diamond cubic Si (Fd-3m), interstitial Al, charge +2, spin 1/2, about Td symmetry, nucleus: Si with 4 Si at 2.35 to 2.36 Å, 4.54 Å from the atom with the most spin, mean of 12 alike; PBEsol on HSE06 geometries (remark: another electronic state than HSE06's; not a gapped ground state in this method; the isotropic part lacks core polarization); isotropic HFCC of ²⁹Si: 0.10 MHz; anisotropic ²⁹Si hyperfine constant b (A∥ = a + 2b): 0.07 MHz
α-quartz SiO2(0001) with 9.7 F per nm², etch step (*O)SiF3 + COF2(g) → *OCOF + SiF4(g) (COF2 breaking the last Si-O back bond; once the site has reacted with 1 HF), 1.44 nm² cell; r²SCAN+rVV10 (remark: not checked against measurements); adsorption energy E_ads before reaction (negative = exothermic): -0.30 eV; relative energy of the separated products (separated reactants = 0): -0.22 eV; energy of the adsorbed products relative to the separated reactants: -0.55 eV; E_des of the gaseous product: 0.34 eV